monoclinic HfO2 (space group P21/c, No. 14), Si-Ti pair (Si_Hf–Ti_Hf), charge 0, C1 symmetry / r²SCAN / interatomic distance d_Si–O from the defect Si, averaged over 3 adjacent O atoms 1.664 Å / net spin magnetic moment 0 Bohr magnetons